r2SCAN on HSE06 geometries gives Zr(Hf)–Cu(i) in m-HfO2 (charge +2, spin 1/2, about C1 symmetry, nucleus: O with 1 Cu at 1.91 Å, 2 Hf at 2.15 to 2.18 Å and 1 Zr at 2.23 Å, 1.91 Å from the atom with the most spin) (remark: in a test radical the isotropic part was over 25% off the all-electron value) a ¹⁷O isotropic hyperfine coupling constant of -43.4 MHz and a ¹⁷O dipolar hyperfine coupling T (A∥ = a_iso + 2T) of -18.3 MHz.
DD-PBE0 on HSE06 geometries gives Ga on Al's site next to Hf on Al's site in θ-Al2O3 (space group C2/m) (charge 0, spin 1/2, on the Al site with 4 O at a mean 1.77 Å and the Al site with 6 O at a mean 1.93 Å, about C1 symmetry, nucleus: O with 2 Al at 1.77 to 1.83 Å and 1 Hf at 2.03 Å, 2.03 Å from the atom with the most spin) (remark: this charge is never the stable one) a ¹⁷O isotropic hyperfine coupling constant of -27.5 MHz, a ¹⁷O dipolar hyperfine coupling T (A∥ = a_iso + 2T) of -7.29 MHz, a quadrupolar coupling constant χ of oxygen-17 of -1.50 MHz and an integrated spin magnetization in the atom's Voronoi volume of 0.069 electrons.